First-principles data

BaCaCuZn4Ge3 (space group P-4m2), -3% biaxial strain in the (001) plane | r2SCAN | unit cell dimension a: 4.147 Å | c: 22.18 Å | calculated density: 6.270 g/cm^3 | mean nearest-neighbour distance: 2.645 Å | minimum first-shell coordination distance d<sub>min</sub> of Zn: 2.449 Å | d<sub>max</sub> from Zn to its first coordination shell: 2.849 Å
Ru2PdNiSiGe3 (space group Cm) | r2SCAN | unit cell dimension a: 11.26 Å | unit-cell parameter b: 6.362 Å | c: 8.547 Å | calculated density: 8.812 g/cm^3 | mean nearest-neighbour distance: 2.425 Å | cell angle beta (conventional cell): 130.9 °
CdZnSSe (space group Pmm2) | PBEsol | unit cell dimension a: 4.013 Å | unit-cell parameter b: 4.038 Å | c: 11.59 Å | calculated density: 5.108 g/cm^3 | mean nearest-neighbour distance: 2.452 Å
TaWN<sub>2</sub> (space group P-6m2), -1.2% biaxial strain in the (0001) plane | PBEsol | unit cell dimension a: 2.852 Å | c: 5.782 Å | calculated density: 16.01 g/cm^3 | mean nearest-neighbour distance: 2.184 Å | minimum first-shell coordination distance d<sub>min</sub> of N: 2.178 Å | d<sub>max</sub> from N to its first coordination shell: 2.205 Å
C<sub>4</sub>H<sub>10</sub>Se (space group P2<sub>1</sub>), at 1 GPa | rVV10 | unit cell dimension a: 5.116 Å | c: 10.43 Å | calculated density: 1.771 g/cm^3 | mean nearest-neighbour distance: 1.151 Å | minimum first-shell coordination distance d<sub>min</sub> of Se: 1.490 Å | d<sub>max</sub> from Se to its first coordination shell: 1.490 Å
Ga<sub>2</sub>O<sub>3</sub> (space group P6<sub>3</sub>/mmc) | PBEsol | unit cell dimension a: 3.156 Å | c: 11.89 Å | calculated density: 6.069 g/cm^3 | mean nearest-neighbour distance: 1.946 Å [observed: Ga2O3 (α (corundum), R-3c): density = 6.4762 g/cm³ (297 K, X-ray density)]
ordered Ga<sub>0.875</sub>Al<sub>0.125</sub>Te<sub>0.125</sub>Se<sub>0.875</sub> (space group P3m1), -0.5% uniaxial strain along [1-100] | HSE06+D3 | unit cell dimension a: 3.785 Å | c: 33.14 Å | calculated density: 4.814 g/cm^3 | mean nearest-neighbour distance: 2.464 Å | minimum first-shell coordination distance d<sub>min</sub> of Te: 2.589 Å | d<sub>max</sub> from Te to its first coordination shell: 2.591 Å
Ba<sub>3</sub>Ti<sub>2</sub>O<sub>7</sub> (space group Imm2), -3% biaxial strain in the (010) plane | r2SCAN | unit cell dimension a: 3.881 Å | unit-cell parameter b: 21.80 Å | c: 3.918 Å | calculated density: 6.209 g/cm^3 | mean nearest-neighbour distance: 2.165 Å | minimum first-shell coordination distance d<sub>min</sub> of Ba: 2.757 Å
PdS2 (space group Pnnm), +1.2% biaxial strain in the (100) plane | r2SCAN | unit cell dimension a: 4.753 Å | unit-cell parameter b: 5.831 Å | c: 3.885 Å | calculated density: 5.261 g/cm^3 | mean nearest-neighbour distance: 2.169 Å | minimum first-shell coordination distance d<sub>min</sub> of S: 2.023 Å [observed: unstrained PdS2 (orthorhombic, Pbca): density = 4.71 g/cm³]
MgPb<sub>3</sub>Sn<sub>2</sub>Se<sub>6</sub> (space group P3m1) | r2SCAN | unit cell dimension a: 4.241 Å | c: 20.99 Å | calculated density: 6.892 g/cm^3 | mean nearest-neighbour distance: 2.980 Å | minimum first-shell coordination distance d<sub>min</sub> of Se: 2.835 Å | d<sub>max</sub> from Se to its first coordination shell: 3.099 Å
WS<sub>2</sub>, freestanding sheet | r2SCAN | unit cell dimension a: 3.183 Å | mean nearest-neighbour distance: 2.410 Å | thickness between the outermost atoms: 3.119 Å | minimum first-shell coordination distance d<sub>min</sub> of S: 2.410 Å | d<sub>max</sub> from S to its first coordination shell: 2.410 Å
NbW<sub>3</sub>S<sub>7</sub>Se (space group P3m1), -0.75% biaxial strain in the (0001) plane | r²SCAN+D3(BJ) | unit cell dimension a: 3.202 Å | c: 24.77 Å | calculated density: 7.154 g/cm^3 | mean nearest-neighbour distance: 2.426 Å | minimum first-shell coordination distance d<sub>min</sub> of S: 2.402 Å | d<sub>max</sub> from S to its first coordination shell: 2.442 Å
Ga<sub>5</sub>N<sub>2</sub>P<sub>2</sub>As (space group Imm2), -1% uniaxial strain along [010] | r2SCAN | unit cell dimension a: 3.653 Å | unit-cell parameter b: 3.616 Å | c: 25.09 Å | calculated density: 5.145 g/cm^3 | mean nearest-neighbour distance: 2.182 Å | minimum first-shell coordination distance d<sub>min</sub> of P: 2.302 Å
CH<sub>4</sub>N<sub>2</sub>O (space group P4/nmm) | r²SCAN+D3(BJ) | unit cell dimension a: 4.964 Å | c: 5.542 Å | calculated density: 1.460 g/cm^3 | mean nearest-neighbour distance: 1.097 Å [observed: c = 5.57 Å (tetragonal, 298 K), density = 1.342 g/cm³ (tetragonal)]
CoCu<sub>11</sub> (space group C2/m), +4.5% biaxial strain in the (010) plane | r2SCAN | unit cell dimension a: 8.774 Å | unit-cell parameter b: 7.384 Å | c: 4.574 Å | calculated density: 8.634 g/cm^3 | mean nearest-neighbour distance: 2.460 Å | minimum first-shell coordination distance d<sub>min</sub> of Co: 2.463 Å
MoP (space group P-6m2) | r2SCAN | unit cell dimension a: 3.235 Å | c: 3.181 Å | calculated density: 7.310 g/cm^3 | mean nearest-neighbour distance: 2.453 Å | minimum first-shell coordination distance d<sub>min</sub> of P: 2.453 Å | d<sub>max</sub> from P to its first coordination shell: 2.453 Å [observed: a = 3.23, c = 3.2 Å (WC type), density = 7.271 g/cm³ (X-ray)]
Fe5Co3B8 (space group Cm) | r2SCAN (remark: doubtful) | unit cell dimension a: 7.926 Å | unit-cell parameter b: 5.914 Å | c: 5.371 Å | calculated density: 7.157 g/cm^3 | mean nearest-neighbour distance: 1.953 Å | cell angle beta (conventional cell): 90.62 °
Ca<sub>2</sub>IrGaO<sub>6</sub> (space group C2/m), +1.5% biaxial strain in the (010) plane | r2SCAN | unit cell dimension a: 9.537 Å | unit-cell parameter b: 5.347 Å | c: 5.568 Å | calculated density: 6.301 g/cm^3 | mean nearest-neighbour distance: 2.050 Å | minimum first-shell coordination distance d<sub>min</sub> of Ir: 1.974 Å
Ge2BiSb3Te8 (space group Pm) | r²SCAN+rVV10 | unit cell dimension a: 7.393 Å | unit-cell parameter b: 4.267 Å | c: 14.24 Å | calculated density: 6.530 g/cm^3 | mean nearest-neighbour distance: 2.958 Å | cell angle beta (conventional cell): 99.97 °
rhombohedral S | HSE06+D3 | unit cell dimension a: 10.92 Å | c: 4.537 Å | calculated density: 2.044 g/cm^3 | mean nearest-neighbour distance: 2.044 Å | minimum first-shell coordination distance d<sub>min</sub> of S: 2.044 Å | d<sub>max</sub> from S to its first coordination shell: 2.044 Å [observed: a = 10.818, c = 4.28 Å (rhombohedral, S6 rings, 298 K, X-ray diffraction), density = 2.14 g/cm³ (epsilon rhombohedral (S6 rings))]
ZrTa<sub>2</sub>Al<sub>4</sub> (space group I4/mmm) | r2SCAN | unit cell dimension a: 6.719 Å | c: 5.400 Å | calculated density: 7.644 g/cm^3 | mean nearest-neighbour distance: 2.683 Å
Zr<sub>3</sub>GeO<sub>8</sub> (space group I-42m) | HSE06 | unit cell dimension a: 5.003 Å | c: 10.46 Å | calculated density: 6.019 g/cm^3 | mean nearest-neighbour distance: 1.940 Å | minimum first-shell coordination distance d<sub>min</sub> of Ge: 1.772 Å | d<sub>max</sub> from Ge to its first coordination shell: 1.772 Å [observed: a = 5.005, c = 10.55 Å (neutron diffraction)]
AgCuF<sub>6</sub> (space group P312) | r2SCAN | unit cell dimension a: 4.865 Å | calculated density: 4.926 g/cm^3 | mean nearest-neighbour distance: 1.904 Å
2H-WTe2 (space group P63/mmc), at 3 GPa | r²SCAN+rVV10 | unit cell dimension a: 3.500 Å | c: 13.70 Å | calculated density: 10.03 g/cm^3 | mean nearest-neighbour distance: 2.712 Å | minimum first-shell coordination distance d<sub>min</sub> of W: 2.712 Å | d<sub>max</sub> from W to its first coordination shell: 2.712 Å [observed: WTe2 (Pmn21) at ambient pressure: density = 9.4 g/cm³]
ordered NbS<sub>1.5</sub>Te<sub>0.5</sub>, freestanding sheet, +1.6% uniaxial strain along a shortest lattice vector | r2SCAN | unit cell dimension a: 3.493 Å | unit-cell parameter b: 5.921 Å | mean nearest-neighbour distance: 2.527 Å | thickness between the outermost atoms: 3.481 Å | minimum first-shell coordination distance d<sub>min</sub> of S: 2.458 Å | d<sub>max</sub> from S to its first coordination shell: 2.490 Å
Mn6FeInO2 (space group Fm-3m) | r2SCAN | unit cell dimension a: 8.199 Å | calculated density: 6.415 g/cm^3 | mean nearest-neighbour distance: 2.220 Å | minimum first-shell coordination distance d<sub>min</sub> of In: 2.899 Å | d<sub>max</sub> from In to its first coordination shell: 2.899 Å
OsO<sub>4</sub> (space group I-42m), at 1 GPa | HSE06+D3 | unit cell dimension a: 4.478 Å | c: 8.016 Å | calculated density: 5.252 g/cm^3 | mean nearest-neighbour distance: 1.700 Å | minimum first-shell coordination distance d<sub>min</sub> of O: 1.700 Å | d<sub>max</sub> from O to its first coordination shell: 1.700 Å [observed: OsO4 (monoclinic, C2/c) at ambient pressure: density = 4.91 g/cm³]
LaSF (space group P63/mmc) | PBEsol | unit cell dimension a: 4.131 Å | c: 7.666 Å | calculated density: 5.567 g/cm^3 | mean nearest-neighbour distance: 2.610 Å [observed: LaSF (tetragonal PbFCl type, P4/nmm): density = 5.54 g/cm³ (X-ray density)]
Hg<sub>2</sub>MgSTe<sub>2</sub> (space group I-4m2), -1% biaxial strain in the (110) plane | HSE06 | unit cell dimension a: 4.490 Å | c: 18.64 Å | calculated density: 6.302 g/cm^3 | mean nearest-neighbour distance: 2.694 Å | minimum first-shell coordination distance d<sub>min</sub> of S: 2.620 Å | d<sub>max</sub> from S to its first coordination shell: 2.620 Å
ordered Ga<sub>0.4</sub>Sc<sub>0.6</sub>N (space group C2/m), +1% biaxial strain in the (010) plane | r2SCAN | unit cell dimension a: 9.833 Å | unit-cell parameter b: 4.429 Å | c: 6.905 Å | calculated density: 5.256 g/cm^3 | mean nearest-neighbour distance: 2.140 Å | minimum first-shell coordination distance d<sub>min</sub> of Sc: 2.186 Å
C<sub>20</sub>H<sub>16</sub>Br<sub>2</sub> (space group P-1), -0.8% biaxial strain in the (001) plane | HSE06+D3 | unit cell dimension a: 4.423 Å | unit-cell parameter b: 7.418 Å | c: 12.54 Å | calculated density: 1.726 g/cm^3 | mean nearest-neighbour distance: 1.180 Å | minimum first-shell coordination distance d<sub>min</sub> of H: 1.082 Å
LuCoGaO4 (space group Cm) | r2SCAN | unit cell dimension a: 5.875 Å | unit-cell parameter b: 3.388 Å | c: 8.610 Å | calculated density: 7.319 g/cm^3 | mean nearest-neighbour distance: 1.981 Å | cell angle beta (conventional cell): 103.3 °